C on Zn's site in zinc-blende ZnS (F-43m) was studied in HSE06, where its upper limit of the stable charge-state range equals 2 e.

Mo on Zn's site in Zn2SnO4 (P4122) (on the 4a site with 6 O neighbours at a mean 2.13 Å) was studied in HSE06 (remark: a lower state may be missing; a further charge may be stable), where its upper limit of the stable charge-state range equals 4 e and its lowest stable defect charge state equals 0.00 e.

A Pd interstitial in ordered ZnSe<sub>0.25</sub>S<sub>0.75</sub> (P-43m) (chemically ordered alloy) was studied in DD-RSH-CAM (remark: a lower state may be missing; this method missed its lab check), where its upper limit of the stable charge-state range equals 2 e and its lowest stable defect charge state equals 0.00 e.

Within r2SCAN with HSE06 band edges, a B interstitial in ordered In<sub>0.25</sub>Al<sub>0.75</sub>As (P-43m) (chemically ordered alloy) (remark: a charge may not be stable; a lower state may be missing; a further charge may be stable) is found to have an upper limit of the stable charge-state range of 3 e.

Within r2SCAN with HSE06 band edges, interstitial Ar in ceria (CeO2) (Fm-3m) (remark: the carriers may be the host's own; a lower state may be missing; the guest may have taken a host atom's site; a further charge may be stable) is found to have an upper limit of the stable charge-state range of 2 e.

An Al interstitial in B1 PbSe was studied in r2SCAN+rVV10 with HSE06 band edges (remark: a further charge may be stable; a lower state may be missing; this method missed its lab check), where its upper limit of the stable charge-state range equals 3 e and its lowest stable defect charge state equals 0.00 e.

Within HSE06, Rh replacing B in zinc-blende BN is found to have an upper limit of the stable charge-state range of 2 e and a lowest stable defect charge state of -2 e.

Within HSE06, B on Nb's site in B-Nb2O5 (C2/c) (remark: a further charge may be stable) is found to have an upper limit of the stable charge-state range of 3 e and a lowest stable defect charge state of -2 e.

As replacing Se in ordered Mg<sub>0.25</sub>Zn<sub>0.75</sub>Se (P-43m) (chemically ordered alloy) was studied in HSE06 (remark: a charge may not be stable; a further charge may be stable; not checked against measurements), where its upper limit of the stable charge-state range equals 2 e.

Mg replacing La in cubic La<sub>2</sub>O<sub>3</sub> (Ia-3) (at the 8a Wyckoff position with 6 O nearest neighbours, average distance 2.45 Å) was studied in r2SCAN with HSE06 band edges (remark: this method missed its lab check), where its upper limit of the stable charge-state range equals 2 e and its lowest stable defect charge state equals -1 e.

Ir replacing As in alpha-As<sub>2</sub>Se<sub>3</sub> (4e Wyckoff site, 3 Se neighbours, mean distance 2.43 Å) was studied in r2SCAN+rVV10 with HSE06 band edges (remark: a lower state may be missing; a further charge may be stable), where its upper limit of the stable charge-state range equals 1 e.

Ca replacing Ga in ordered Ga<sub>0.75</sub>Al<sub>0.25</sub>P (P-43m) (chemically ordered alloy) was studied in DD-RSH-CAM (remark: this method missed its lab check), where its upper limit of the stable charge-state range equals 0.00 e and its lowest stable defect charge state equals -1 e.

Within DD-RSH-CAM, In replacing Al in rhombohedral AlLaO<sub>3</sub> (R-3c) (remark: a charge may not be stable; a further charge may be stable) is found to have an upper limit of the stable charge-state range of 1 e.

Within r2SCAN with HSE06 band edges, Pt replacing B in Al<sub>7</sub>BN<sub>8</sub> (Cm) (chemically ordered alloy) (remark: a charge may not be stable) is found to have an upper limit of the stable charge-state range of 3 e.

A Cu interstitial in Bi<sub>3</sub>SbTe<sub>6</sub> (R-3m) (chemically ordered alloy) was studied in r2SCAN+rVV10 with HSE06 band edges (remark: a lower state may be missing; this method missed its lab check), where its upper limit of the stable charge-state range equals 1 e and its lowest stable defect charge state equals 0.00 e.

Within HSE06, Ba replacing Sb in stibnite Sb<sub>2</sub>S<sub>3</sub> (Wyckoff position 4c, coordinated by 6 S at an average distance of 2.84 Å) (remark: not checked against measurements) is found to have an upper limit of the stable charge-state range of 1 e and a lowest stable defect charge state of -1 e.

Within DD-RSH-CAM, Cd replacing Ga in luzonite Ga<sub>0.75</sub>Al<sub>0.25</sub>As (chemically ordered alloy) (remark: this method missed its lab check) is found to have an upper limit of the stable charge-state range of 0.00 e and a lowest stable defect charge state of -1 e.

Ir replacing Ga in GaSb was studied in HSE06 (remark: a charge may not be stable), where its upper limit of the stable charge-state range equals 1 e.

Within r2SCAN with HSE06 band edges, Sr replacing Ga in alpha-Ga<sub>2</sub>O<sub>3</sub> (remark: a further charge may be stable; this method missed its lab check) is found to have an upper limit of the stable charge-state range of 3 e and a lowest stable defect charge state of -1 e.

Within DD-RSH-CAM, Ir on Cd's site in zinc-blende CdS (F-43m) (remark: a charge may not be stable) is found to have an upper limit of the stable charge-state range of 3 e.

A K interstitial in ordered In<sub>0.75</sub>Al<sub>0.25</sub>As (P-43m) (chemically ordered alloy) was studied in HSE06 (remark: a lower state may be missing; this method missed its lab check), where its upper limit of the stable charge-state range equals 1 e and its lowest stable defect charge state equals 0.00 e.

Within DD-RSH-CAM, Gd replacing Mo in 2H-MoTe<sub>2</sub> (P6<sub>3</sub>/mmc) (remark: this method missed its lab check) is found to have an upper limit of the stable charge-state range of 0.00 e.

Within dielectric-dependent range-separated hybrid r2SCAN, a pair of Cl-on-S defects facing each other across a suspended 2H-WS<sub>2</sub> monolayer is found to have a largest stable q (signed) of 2 e and a lowest thermodynamically stable charge state of -1 e.

Within dielectric-dependent range-separated hybrid r2SCAN, Ca substituting for Mo in free-standing monolayer 2H-MoS<sub>2</sub> is found to have a largest stable q (signed) of 1 e and a lowest thermodynamically stable charge state of -2 e.

Within HSE06, Li replacing Sb in rhombohedral Sb<sub>2</sub>Te<sub>3</sub> (R-3m) (remark: a further charge may be stable; this method missed its lab check) is found to have an upper limit of the stable charge-state range of 0.00 e and a lowest stable defect charge state of -2 e.

Nb replacing Mg in ordered Mg<sub>0.75</sub>Cd<sub>0.25</sub>Te (P-43m) (chemically ordered alloy) was studied in r2SCAN+rVV10 with HSE06 band edges (remark: a further charge may be stable; a charge may not be stable), where its upper limit of the stable charge-state range equals 3 e.

Within r2SCAN with HSE06 band edges, a Zn interstitial in zircon-type ZrSiO<sub>4</sub> (remark: a lower state may be missing; a further charge may be stable) is found to have an upper limit of the stable charge-state range of 2 e and a lowest stable defect charge state of 0.00 e.

Sr replacing Y in yttrium aluminum garnet (Al<sub>5</sub>Y<sub>3</sub>O<sub>12</sub>) was studied in r2SCAN with HSE06 band edges (remark: a further charge may be stable; this method missed its lab check), where its upper limit of the stable charge-state range equals 0.00 e and its lowest stable defect charge state equals -1 e.

Ge on Sb's site in GaAlSb2 (P-4m2) (an ordered alloy) was studied in DD-RSH-CAM (remark: this method missed its lab check), where its upper limit of the stable charge-state range equals 0.00 e and its lowest stable defect charge state equals -1 e.

Within r2SCAN+rVV10 with HSE06 band edges, Fe on Al's site in Al2SbAs (P-4m2) (an ordered alloy) (remark: this method missed its lab check) is found to have an upper limit of the stable charge-state range of 0.00 e and a lowest stable defect charge state of -1 e.

A F interstitial in cubic Dy<sub>2</sub>O<sub>3</sub> was studied in HSE06 (remark: a lower state may be missing; a further charge may be stable; this method missed its lab check), where its upper limit of the stable charge-state range equals 1 e.

Within DD-RSH-CAM, Se replacing F in rhombohedral YOF (remark: a further charge may be stable; this method missed its lab check) is found to have an upper limit of the stable charge-state range of 5 e and a lowest stable defect charge state of -1 e.